Compound & System & Functional & Remark & Result \\
\hline
adsorbed S atom on NiAl(100) with Al termination & 1.5 S/nm², most stable site & rev-vdW-DF2 & this method missed its lab check on pure metals; the clean slab may be magnetic & sulfur chemisorption energy (gas reference: H₂S minus H₂, exothermic negative) -2.29 eV \\
atomic P on the Si-terminated hexagonal MoSi2(10-11) surface & 1.4 P/nm², most stable site & RPBE on rescaled rev-vdW-DF2 geometries & the same calculation in rev-vdW-DF2 missed its lab check on pure metals & phosphorus adsorption energy ΔE_ads referenced to PH₃(g) − 3/2 H₂(g) (negative values are exothermic) -0.97 eV \\
atomic sulfur adsorbed on the Co–Si-terminated (110) surface of CoSi₂ & 1.2 S/nm², most stable site & RPBE on rescaled rev-vdW-DF2 geometries & the same calculation in rev-vdW-DF2 missed its lab check on pure metals & sulfur chemisorption energy (gas reference: H₂S minus H₂, exothermic negative) -0.86 eV \\
clean GaAs(001)-c(4×4)β & reaction InCl(g) → InCl* (adsorption of a growth species), 1.28 nm² cell & rev-vdW-DF2//r2SCAN+rVV10 & not checked against measurements; a bond of the slab itself opens & E_ads (negative for exothermic adsorption) -0.54 eV \\
B adsorbed on Ru(101̄1) & 1.5 B/nm², most stable site & r2SCAN+rVV10 on rescaled rev-vdW-DF2 geometries & the same calculation in rev-vdW-DF2 missed its lab check on pure metals & boron adsorption energy ΔE_ads referenced to BH₃(g) − 3/2 H₂(g) (negative values are exothermic) -2.36 eV \\
one H2S molecule on free-standing monolayer h-BN with a triangular 16-atom hole (ten B and six N) whose 12 rim atoms are replaced by O & the two faces of the relaxed defect are inequivalent, one labelled upper & RPBE-D3(0) on r2SCAN+rVV10 geometries & r2SCAN+rVV10 missed its lab check on the few such cases measured & signed depth of the upper-side physisorption well (negative if bound) -0.259 eV \\
P adsorbed on Nb(110) & 1.6 P/nm², most stable site & RPBE on rescaled rev-vdW-DF2 geometries & the same calculation in rev-vdW-DF2 missed its lab check on pure metals & phosphorus adsorption energy ΔE_ads referenced to PH₃(g) − 3/2 H₂(g) (negative values are exothermic) -1.90 eV \\
S adsorbed on Mo(111) & 1.9 S/nm², most stable site & RPBE on rescaled rev-vdW-DF2 geometries & the same calculation in rev-vdW-DF2 missed its lab check on pure metals & sulfur chemisorption energy (gas reference: H₂S minus H₂, exothermic negative) -2.25 eV \\